Computed values

Formula & Space group & Theory & Remark & Result \\
\hline
VCoRuSi & F-43m & r²SCAN & - & magnetisation 0.48 T; spin polarisation at Fermi level 99 % \\
tetragonal As$_2$FeLa$_2$O$_2$Ru & P$\bar{4}$m2 & r²SCAN & - & bulk modulus 95 GPa \\
monoclinic La$_2$Pd$_2$Y$_3$ & C2/m & r²SCAN & - & magnetisation 0.030 T; spin polarisation at Fermi level 5 % \\
HfZr2Zn2 & P4/mbm & r²SCAN & - & states at the Fermi level 1.23 per eV per atom \\
rhombohedral GeSc$_2$Zn$_{16}$ & R3m & r²SCAN & - & colour CIELAB (L*) 82; colour CIELAB (a*) 2; colour CIELAB (b*) -5; colour CIELAB (C*) 5 \\
trigonal AcNiO$_6$Ru & P312 & r2SCAN+U & - & electron density of states mass 14 m_e; effective density of conduction states at 300 K 1.4e+21 per cm³; distance to the next conduction band of its spin 0.16 eV; hole mass 17 m_e; hole density of states mass 18 m_e; effective density of valence states at 300 K 1.9e+21 per cm³ \\
monoclinic Eu$_3$Ga$_4$Ge$_6$ & C2/m & r²SCAN & - & energy of formation -0.51 eV/atom \\
K2AgGa3F12 & R-3m & r²SCAN & - & electron mass (in the ab plane) 0.57 m_e; electron mass (along c) 0.58 m_e \\
LaScC & Pmmn & r2SCAN+rVV10 & - & interband ε2 (3 eV) 11; interband ε2 (5 eV) 6.0 \\
cubic AuRa$_4$ & Pm$\bar{3}$m & r²SCAN & - & volume 61.9 Å³/atom \\
cubic Ni$_3$S$_4$Ti & P$\bar{4}$3m & r2SCAN+SOC & - & orbital moments (spins along [1 −1 0], Ni) 0.069 μB; orbital moments (spins along [1 −1 0], Ti) -0.003 μB; orbital moments (spins along c, Ni) 0.068 μB; orbital moments (spins along c, Ti) 0.000 μB \\
Sc4PdCu2Al & R-3m & r²SCAN & - & interband ε2 (3 eV) 9.0; interband ε2 (5 eV) 10 \\
monoclinic CoK$_2$O$_2$ & P2$_1$/c & HSE & - & calculated band gap 3.65 eV \\
monoclinic Bi$_2$Cs$_3$Se$_6$Tm & C2/m & r2SCAN+rVV10 shifted to the HSE06 gap & 4f levels left out & calculated onset above band gap 0.51 eV; onset of direct absorption at 10 per μm 2.96 eV; direct absorption at 589 nm 0.00 per μm; efficiency of an ideal solar cell 0.5 μm thick by direct absorption 6.1 % \\
La2Rh3AuGe4 & P-4m2 & r²SCAN & - & reflectance (450 nm) 43 %; reflectance (550 nm) 43 %; reflectance (633 nm) 49 %; reflectance (650 nm) 50 % \\
monoclinic HfMgNa$_2$S$_4$ & P2/m & r²SCAN & - & distance to the next valence band 0.01 eV \\